Compound	System	Theory	Energy of the next electron configuration found above the lowest at 0.9 Å separation [eV]	Energy of the next electron configuration found above the lowest at 1 Å separation [eV]	Energy of the next electron configuration found above the lowest at 1.1 Å separation [eV]	Energy of the next electron configuration found above the lowest at 1.2 Å separation [eV]	Energy of the next electron configuration found above the lowest at 1.3 Å separation [eV]	Energy of the next electron configuration found above the lowest at 1.5 Å separation [eV]
two-atom system of uncharged O and La in free space	lowest electronic state found	scalar-relativistic r2SCAN	0.53	0.67	0.75	0.83	0.88	0.92